Calculated properties

silicon (Si), cobalt on a lattice site (CoSi), charge -1, spin 1, about Cs symmetry, nucleus: Si with 4 Si at 2.34 to 2.36 Å, 3.9 Å from the atom with the most spin
functional: hybrid DFT (HSE06)
remark: the isotropic part lacks core polarization
smallest-magnitude principal value of the ²⁹Si hyperfine tensor: -8.36 MHz
²⁹Si hyperfine parameter A_2 (principal values ordered by magnitude): -8.70 MHz
²⁹Si principal hyperfine coupling constant of largest magnitude: -12.3 MHz

β-silicon nitride, complex of antisite silicon on the nitrogen sublattice and oxygen at an interstitial site (Si(N)–Oᵢ), charge 0, spin 1/2, on the N site with 3 Si at a mean 1.74 Å, about C1 symmetry, nucleus: Si with 4 N at 1.72 to 1.82 Å, 3.0 Å from the atom with the most spin
functional: hybrid DFT (HSE06)
remark: this charge is never the stable one; the isotropic part lacks core polarization
smallest-magnitude principal value of the ²⁹Si hyperfine tensor: -18.4 MHz
²⁹Si hyperfine parameter A_2 (principal values ordered by magnitude): -18.9 MHz
²⁹Si principal hyperfine coupling constant of largest magnitude: -20.6 MHz

alpha-quartz SiO2 in P3221, Zr on Si's site next to a vacancy of Si, charge -1, spin 1/2, about C1 symmetry, nucleus: Si with 4 O at 1.61 Å, 3.26 Å from the atom with the most spin
functional: hybrid DFT (HSE06)
remark: the isotropic part lacks core polarization
smallest-magnitude principal value of the ²⁹Si hyperfine tensor: -0.36 MHz
²⁹Si hyperfine parameter A_2 (principal values ordered by magnitude): 0.60 MHz
²⁹Si principal hyperfine coupling constant of largest magnitude: 0.71 MHz

4H-SiC in P63mc, Cl on C's site next to interstitial H, 4H polytype, charge -1, spin 1/2, on the hexagonal site of C, about C1 symmetry, nucleus: Si with 3 C at 1.83 to 1.84 Å, 1 Cl at 2.47 Å and 2 Si at 2.64 Å, with the most spin
functional: hybrid DFT (HSE06)
remark: the isotropic part lacks core polarization
smallest-magnitude principal value of the ²⁹Si hyperfine tensor: -59.2 MHz
²⁹Si hyperfine parameter A_2 (principal values ordered by magnitude): -59.3 MHz
²⁹Si principal hyperfine coupling constant of largest magnitude: -190 MHz